monoclinic Cu₂GeS₃ [Cc] by optB88-vdW → shear modulus of a randomly oriented polycrystal 31.6 GPa, isotropic Young's modulus 82.9 GPa, Poisson's ratio (polycrystalline average) 0.310, elastic modulus C11 127 GPa, elastic modulus C12 50.4 GPa, elastic modulus C13 43.4 GPa